{"formula": "Ir2ZnAl", "sg": "Fm-3m", "xc": "r2SCAN meta-GGA", "crystallographic density D_x [g/cm³]": 14.73, "formation energy ΔE_cp relative to the most competing phases [meV per atom]": 8, "cohesive energy per atom [eV/atom]": 5.50, "D(E_F) [per eV per atom]": 0.22}